Calculated properties

* (010) orthorhombic TaW surface (Cmm2), 9.2 Å slab: DFT-PBEsol (remark: doubtful) density of electronic states g(E) within roughly 0.2 eV on either side of the Fermi level 0.751 states/eV per atom
* θ-Al2Cu (I4/mcm), (100) surface, 6.1 Å film: DFT-PBEsol (remark: doubtful) density of electronic states g(E) within roughly 0.2 eV on either side of the Fermi level 0.422 states/eV per atom
* (100) orthorhombic ScTaB2 surface (Pmn21), 9.4 Å slab: DFT-PBE density of electronic states g(E) within roughly 0.2 eV on either side of the Fermi level 0.541 states/eV per atom
* HfTiSi4 (P2/c), (001) surface, 8.4 Å film: DFT-PBE density of electronic states g(E) within roughly 0.2 eV on either side of the Fermi level 0.539 states/eV per atom
* (11-20) hexagonal Ni2SSe surface (P-6m2), 3.5 Å slab: DFT-PBEsol density of electronic states g(E) within roughly 0.2 eV on either side of the Fermi level 1.023 states/eV per atom
* (001) orthorhombic HfZr2CN2 surface (Immm), 9.8 Å slab: vdW-DF-cx density of electronic states g(E) within roughly 0.2 eV on either side of the Fermi level 0.363 states/eV per atom
* (0001) hexagonal Ni3Sn surface (P63/mmc), 4.2 Å slab: DFT-PBE density of electronic states g(E) within roughly 0.2 eV on either side of the Fermi level 1.406 states/eV per atom
* (110) tetragonal LaIrP surface (I41md), 5.8 Å slab: DFT-PBEsol density of electronic states g(E) within roughly 0.2 eV on either side of the Fermi level 0.481 states/eV per atom